zinc blende AsGa, defect pair of gallium-site copper and an arsenic vacancy, lowest-energy structure taken separately for each charge by DFT-HSE06 → lowest principal value of the elastic dipole (positive if it expands the crystal) (charge +1, Fermi level at the valence band top) 3.0 eV, middle principal value of the elastic dipole (positive if it expands the crystal) (charge +1, Fermi level at the valence band top) 8.4 eV, highest principal value of the elastic dipole (positive if it expands the crystal) (charge +1, Fermi level at the valence band top) 8.4 eV
a-Si₂N₂O with coverages of 1.7 nm⁻² for NH₂, 3.4 nm⁻² for OH and 3.4 nm⁻² for NH, etch step (*NH)(*O)SiF2 + HF(g) + H2O(g) → (*O)SiF3···*NH2 + H2O(g) (HF adding across the Si-N back bond, with H2O as the proton's relay; once the site has reacted with 1 HF), starting coordination of the Si site: 2 F at 1.58, 1.60 Å + 1 O at 1.62 Å + 1 N at 1.68 Å, A_cell = 1.18 nm² by r²SCAN+rVV10 (remark: one patch of a glass that a learned potential made; one site of one small amorphous model; the surface is metastable, as it has a lower form) → Si-F distance at the transition state (a bond that the reaction forms) 1.88 Å, O-H distance at the transition state (a bond that the reaction forms) 1.07 Å, N-H distance at the transition state (a bond that the reaction forms) 1.59 Å, F-H distance at the transition state (a bond that the reaction breaks) 1.36 Å, O-H distance at the transition state (a bond that the reaction breaks) 1.07 Å, lower bound on the transition state's imaginary frequency 335 cm-1
pristine C54-TiSi₂(001), MoOCl4 adsorbed, supercell area of 1.57 nm² by r²SCAN+rVV10 (remark: not checked against measurements; a lower, reacted state exists; the slab has a lower form) → molecular adsorption energy (negative if bound) -6.88 eV
gaseous Al(tmeda)H3, from the crystal with space group P21/c, 4 formula units per primitive cell by rev-vdW-DF2 → dipole moment 5.24 D, lowest harmonic wavenumber 42 cm-1
bare Co(0001), HfCl4 adsorbed on a full inhibitor layer of acetylacetone (enol) (bound by Hacac → C5H7O2* + ½ H2; 2.7 per nm²), 1.47 nm² cell, gas at 10 Pa by transition-state theory on optB88-vdW//r²SCAN+rVV10 (remark: not checked against measurements; with estimated vibrations) → log10 of the equilibrium fractional coverage by the intact molecule, ignoring reactions (250 °C) -8.6
w-AlN, aluminum-site arsenic, charge -1, spin 1/2, about Cs symmetry, nucleus: Al with 4 N at 1.87 to 1.88 Å, 3.2 Å from the atom with the most spin, mean of 2 alike by PBEsol on HSE06 geometries (remark: this charge is never the stable one; the isotropic part lacks core polarization) → isotropic ²⁷Al hyperfine coupling a 7.10 MHz, axial ²⁷Al hyperfine coupling b (A∥ = a + 2b) 0.59 MHz
Cu at the coincidence interface of Ru(0001) with Ti(0001), one solute atom per 1.01 nm², matched at 16:13 surface cells, rotated by 13.9°, Ti strained by 2.2% and 2.2% by DFT-PBEsol (remark: the same calculation in r2SCAN missed its lab check; an idealized interface, with no sites tried inside the Ti; the conductor would break within itself first) → Rice-Wang change in the work of separation per solute atom (negative if embrittling) (solute on the Ti fracture surface) -0.19 eV
solid Ir(C13H19)(cod) (C13H19 has SMILES C=C(C)[CH-]C1=CCC2CC1C2(C)C), molecular crystal, space group P21, 4 formula units per primitive cell by rev-vdW-DF2 (remark: this method missed its lab check on differences between like compounds; this functional's sublimation energies depend on the pseudopotentials) → static sublimation energy (no vibrations) 125.7 kJ/mol, sublimation enthalpy at 298 K (estimated as the static energy minus 2RT) 120.7 kJ/mol, energy to separate the crystal into unrelaxed molecules 128.3 kJ/mol, energy change of a free molecule on relaxing from its shape in the crystal -2.6 kJ/mol
gas-phase reaction Ca(MeCp)2 → Ca(MeCp) + MeCp by ωB97M-V//PBE0-D3(BJ) (remark: not checked against measurements) → bond dissociation enthalpy at 298 K 386.4 kJ/mol, Gibbs energy of reaction at 298 K and 1 bar 330 kJ/mol, Gibbs energy of reaction at 500 K and 1 bar 289 kJ/mol, Gibbs energy of reaction at 700 K and 1 bar 248 kJ/mol
the reaction 1/2 [RuF5]2(g) + 5/4 SiH4(g) → Ru(s) + 5/4 SiF4(g) + 5/2 H2(g) by rev-vdW-DF2 (remark: this method missed its lab check, putting depositions too far uphill) → electronic reaction energy -9.91 eV, reaction free energy with each gas at 1 bar (200 °C) -11.03 eV, reaction free energy with each gas at 1 bar (300 °C) -11.25 eV, reaction free energy with each gas at 1 bar (400 °C) -11.46 eV
the gas-phase dissociative electron attachment e⁻ + BMe2(NEt2) → BMe(NEt2) + CH3⁻ by ωB97M-V//ωB97X-D3(BJ) (remark: not checked against measurements) → thermochemical threshold energy at 0 K 4.40 eV
rock salt Al0.75Sc0.25N with Zr on 12.5% of the cation sites and compensating vacancies on 4.17% of the cation sites, stress-free, one quasi-random Al28Sc12Zr6N48 cell by DFT (LDA) (remark: the same calculation in HSE06 missed its lab check) → computed band gap (counting any defect levels) 0.38 eV
gas-phase reaction HfCpCl3 + Si(OH)(OSiH3)3 → Hf(OSi(OSiH3)3)CpCl2 + HCl, second reactant: a molecular model of a lone silanol; surface modeled: silica by transition-state theory with Eckart tunneling on r²SCAN-D4//ωB97X-D3(BJ) (remark: not checked against measurements; overstated, as the saddle lies below the reactants) → log10 of the rate constant in cm³ molecule⁻¹ s⁻¹ (100 °C, high-pressure limit) -17.1, log10 of the rate constant in cm³ molecule⁻¹ s⁻¹ (200 °C, high-pressure limit) -17.2, log10 of the rate constant in cm³ molecule⁻¹ s⁻¹ (300 °C, high-pressure limit) -17.3, log10 of the rate constant in cm³ molecule⁻¹ s⁻¹ (400 °C, high-pressure limit) -17.3
aminated monoclinic HfO₂(001) with bridging NH₂ and OH densities of 3.8 and 3.8 nm⁻², etch step HF(g) → F (on 1 Hf) + H (on 1 O) (HF splitting its H-F bond, starting over Hf and O), cell area 1.06 nm² by r²SCAN+rVV10 (remark: not checked against measurements; the surface is metastable, as it has a lower form) → reaction energy (from the separated reactants to the product) -1.34 eV, energy of the same dissociation (from the separated reactants to its lowest product found, which may be bonded otherwise than in the equation) -1.52 eV
amorphous InGaZnO_x (In/Ga/Zn molar ratio 2/1/1), O atom (bonded to 3 In and 1 Zn; 2.64 Å from the defect) at interstitial H (charge -1; as H on metal; nearest metals In at 1.8 Å, Ga at 2.4 Å, In at 2.6 Å, In at 3.2 Å and Zn at 3.4 Å) by DFT-r2SCAN (remark: not checked against measurements; a learned potential made the glass; usually not the lowest form at this charge; includes a lasting rearrangement of the glass; without the cell's charged background, about 0.2 eV higher per unit of positive charge; with the core hole its sign may differ) → initial-state O 1s binding-energy shift (relative to its element's mean in the defect-free film) -0.09 eV, initial-state O 1s binding-energy shift (relative to the same atom without the defect) -0.06 eV
(Mg, Ta)-codoped w-AlN with Mg on 25% and Ta on 12.5% of cation sites, (0001) film, biaxial strain ε = +2%, one quasi-random cation arrangement in an Al₃₀Mg₁₂Ta₆N₄₈ cell by DFT (LDA) (remark: not checked against measurements) → longitudinal sound speed along c at open circuit 7.28 km/s
the gas-phase reaction Ti(nBu)(NMe2)3 → Ti(NMe2)3 + nBu by r²SCAN-D4//PBE0-D3(BJ) → bond dissociation enthalpy at 298 K 247.9 kJ/mol
gas-phase negative ion formation via e⁻ + YBr₂(NH₂) → YBr(NH₂)⁻ + Br by PBE0-D3(BJ)//ωB97X-D3(BJ) (remark: not checked against measurements) → thermochemical threshold energy at 0 K 3.68 eV
ZrSiO4 [I41/amd], H migration by the interstitial mechanism, path: the lowest for long-range travel along one line, charge +1 by DFT-PBEsol (remark: not checked against measurements) → migration barrier 0.29 eV, migration volume (positive if pressure raises the barrier) 0.2 Å³, slope of the migration barrier with tensile biaxial strain in the (001) plane 6 meV/%, slope of the migration barrier with tensile strain under uniaxial stress along [100] (minimum over orientations) 2 meV/%, slope of the migration barrier with tensile strain under uniaxial stress along [100] (maximum over orientations) 3 meV/%
rocksalt-structured AlN with 16.7% of its cation sites taken by Zn and 16.7% by Hf, 0 GPa, Al₃₂Zn₈Hf₈N₄₈ quasirandom supercell, single configuration by r²SCAN+rVV10 → effective coordination number of N 5.7, mean bond length of N 2.083 Å
amorphous In-Ga-Zn oxide (In:Ga:Zn = 4:2:3), O atom (bonded to 1 In and 3 Zn; 3.36 Å from the defect) at interstitial H (charge +1; as a hydroxyl; nearest metals Zn at 2.3 Å, Zn at 2.4 Å, Zn at 2.8 Å, In at 2.9 Å and Zn at 2.9 Å) by DFT-r2SCAN (remark: such values missed their lab check; a learned potential made the glass) → quadrupole coupling C_Q of ¹⁷O -3.14 MHz, field-gradient asymmetry η 0.39
hexagonal La2O3 [P-3m1], C on O's site, on the 1a site with 6 La + 6 O neighbours at a mean 2.94 Å, in the growth that favours it most, with chemical potentials relative to the elements of -0.39 eV for C and -6 eV for O by r²SCAN with HSE06 band edges (remark: not checked against measurements) → formation energy with Fermi level at valence band top (charge -2) 9.38 eV, formation energy with Fermi level in mid gap 2.33 eV
bare RuAl(110), surface Ru atom (bonded to 6 Al and 4 Ru, and to Si and Cl of the adsorbate; 0.2 Å above the adsorbate-free surface's top heavy atom; one of 2 alike) beside reacted Si2Cl6 (split into Cl3Si2 (on Ru) and 3 × Cl (on Al and Ru)), coverage 1.00 per nm² by r²SCAN ΔSCF on r²SCAN+rVV10 geometries (remark: its lab check passed, but had no case like this; its calibration, in a metal, may not carry over; other products may be lower) → core-level Ru 3d5/2 binding energy (from the Fermi level, calibrated to one measured line) 279.04 eV
interstitial metal atom, K, in organosilicate low-k dielectric (SiCOH) with [CH3]/[Si] = 2/3, total charge +1, sample mean over the set of cells by DD-PBE0 on r²SCAN geometries (remark: not checked against measurements; the glass is a bond-switching model) → barrier to migrate 10 Å from its lowest site 0.85 eV
amorphous SiO2 with 4.1 OH per nm², reaction O-H* + MoCl5 → O-MoCl4* + HCl at a full inhibitor layer of benzotriazole (bound by benzotriazole + OH* → C6H4N3* + H2O; 2.1 per nm²), less one molecule per cell,, 1.45 nm² cell, gas at 10 Pa by transition-state theory on r²SCAN+rVV10 (remark: not checked against measurements; one patch of a glass that a learned potential made; the reference layer relaxed to a lower form; the slab has a lower form; with estimated vibrations) → Arrhenius activation energy of the reaction from the adsorbed state (400 °C) 0.84 eV, log10 of the prefactor of the reaction from the adsorbed state in s⁻¹ (400 °C) 13.2, log10 of the rate constant of the reaction from the adsorbed state in s⁻¹ (400 °C) 6.9, log10 of the reverse rate constant in s⁻¹ (400 °C) 10.7, Arrhenius activation energy of desorption of the gaseous product (400 °C) 0.20 eV, log10 of the prefactor of desorption of the gaseous product in s⁻¹ (400 °C) 14.3
alpha-Ta2C [P-3m1], r2SCAN structure by HSE06 + Boltzmann transport with a constant mean free path (remark: the same calculation in r2SCAN missed its lab check) → ordinary weak-field Hall coefficient at 295 K (negative if electron-like) (field along a) -13.7 ×10⁻¹⁰ m³/C, ordinary weak-field Hall coefficient at 295 K (negative if electron-like) (field along c) -11.0 ×10⁻¹⁰ m³/C, ordinary weak-field Hall coefficient at 295 K (negative if electron-like) (averaged over directions) -12.8 ×10⁻¹⁰ m³/C
pristine (0001) facet of α-phase Al₂O₃, surface Al atom (bonded to H and 3 O; 0.5 Å above the adsorbate-free surface's top heavy atom) beside reacted SiH3(NiPr2) (split into C6H16NSi (on Al and O) and H (on Al)), adsorption density 0.73 nm⁻² by HSE06 ΔSCF on r²SCAN+rVV10 geometries (remark: its lab check passed, but had no case like this; its calibration, in a metal, may not carry over; other products may be lower) → core-level Al 2p3/2 binding energy (from the vacuum level of the adsorbate-free surface, calibrated to one measured line) 77.37 eV
the gas-phase ion-pair formation e⁻ + GaMeF → GaF⁺ + CH3⁻ + e⁻ by PBE0-D3(BJ)//ωB97X-D3(BJ) (remark: not checked against measurements) → thermochemical threshold energy at 0 K 11.34 eV
Ti(CH₃CH(CH₃)O)(NH₃) on N/Ti-terminated TiN(100) by rev-vdW-DF2 → shortest bond from adsorbate Ti to surface N 1.90 Å, shortest bond from adsorbate Ti to surface Ti 2.88 Å, shortest bond from adsorbate O to surface Ti 2.17 Å, C-C bond length within the adsorbate 1.52 Å, Ti-O bond length within the adsorbate 1.91 Å, C-O bond length within the adsorbate 1.43 Å
product complex (PC) of SiCl₃(CH₂CH₂CH₃)(g) + Si(OH)(OSiH₃)₃(g) → SiCl₂(OH)(CH₂CH₂CH₃)(g) + SiCl(OSiH₃)₃(g), singlet; second reactant: a molecular model of a lone silanol; surface modeled: silica by r²SCAN-D4//ωB97X-D3(BJ) (remark: not checked against measurements) → enthalpy at 298 K relative to the separated reactants -31.7 kJ/mol
LaCl₃(OH₂) → LaCl₂(OH₂) + Cl (gas phase) by B2GP-PLYP-D3(BJ)//ωB97X-D3(BJ) (remark: not checked against measurements) → bond dissociation energy at 0 K 5.53 eV
cleavage of the Si–O bond by aqueous F⁻ in the SiF₃-OSi(OH)₂F cluster model of SiO₂, 3 additional explicit water molecules, 1 M etchant, associative mechanism by ωB97M-V/SMD//B3LYP-D4 (remark: this method missed its lab check) → Gibbs energy of the reactant complex relative to the separated reactants (25 °C) 7.8 kJ/mol, Gibbs energy of the first intermediate relative to the separated reactants (adduct, 25 °C) -49.5 kJ/mol, Gibbs energy of the second transition state relative to the separated reactants (Si-O forms, 25 °C) -26.8 kJ/mol, Gibbs energy of the second intermediate relative to the separated reactants (adduct, 25 °C) -43.3 kJ/mol, Gibbs energy of the third transition state relative to the separated reactants (Si-O breaks and 2 H transfers, 25 °C) -3.7 kJ/mol, Gibbs energy of the product complex relative to the separated reactants (25 °C) -38.5 kJ/mol